[r²SCAN] RuCo5Cu2 in P-6m2: density of states within about 0.4 eV of the Fermi level = 0.809 states/eV per atom, spin polarisation near the Fermi level = -46.43 %, largest spin moment on one atom = 1.836 μB
[r²SCAN] Mo1 Pt14 V1 in P4/mmm: lattice constant a = 5.523 Å, lattice constant c = 7.941 Å
[GGA-PBEsol] B2 Mo1 Ta1 W2 in Cmmm: density of states within about 0.4 eV of the Fermi level = 0.439 states/eV per atom, energy of mixing from TaWB and MoWB in the P4/mbm structure = -6.504 meV/atom
[GGA-PBEsol] Fe4 Mn1 O8 Zn1 in F4̄3m, neutral O vacancy (next to 3 Fe and 1 Mn), supercell of 28 atoms: mean outward shift of the defect site's first shell of neighbours = -0.185 Å, largest shift of a host atom = 0.441 Å